r2SCAN gives Sn_Cd in hexagonal CdS (on 1 of 24 sublattice sites) a substitution energy E_sub of 1.60 eV.
MACE-MPA-0+D3(BJ) (machine-learned potential) predicts that ordered GaP0.5As0.5 (Pmc21) has a volume per atom of 21.6 A^3/atom.
PBEsol predicts that v_Ta[0] (next to 8 W) in Ru1 Ta4 W3 (Pmmm) (simulation box of 32 atoms) has a N(E) within ~0.4 eV of EF of 0.623 states/eV per atom.
LDA gives a (010)-oriented film of Ca1 Ga2 Pt1 (about 10 Å thick, with barium in place of the outermost calcium) a work function φ of 2.07 eV.